Computed values

RhCoZrSi₂ in #119; r²SCAN; magnitude of CQ(Co): 4.95 MHz; highest NQR transition frequency for Co: 1.00 MHz; principal EFG component Vzz at the Rh site: 1.49 ×10²¹ V/m²; (Vxx − Vyy)/Vzz at the Rh site: 0.03; principal EFG component Vzz at the Si site: -0.78 ×10²¹ V/m²; (Vxx − Vyy)/Vzz at the Si site: 0.80
YRhIn5 in P4/mmm; r²SCAN; E_f: -0.54 eV atom⁻¹
SnAu₂La₂Si in #156; r²SCAN; 5s orbital population per Sn atom (occupied states): 1.4; EF-referenced center of mass of the occupied Sn 5s partial DOS: -7.74 eV; 5p orbital population per Sn atom (occupied states): 3.1; EF-referenced center of mass of the occupied Sn 5p partial DOS: -2.42 eV; 3p orbital population per Si atom (occupied states): 3.2; EF-referenced center of mass of the occupied Si 3p partial DOS: -2.53 eV
Zn₂PtRh in #225; r²SCAN; V/N: 13.6 Å³ per atom